Calculated properties

We ran r2SCAN meta-GGA on Ni3CuBe2Zn (space group I4mm, No. 107) (partner: GaN(10-10)) and found that its work of adhesion to GaN(10−10) by r2SCAN is 1.63 J/m² and its wetting ratio with GaN(10−10) by r2SCAN is 0.54.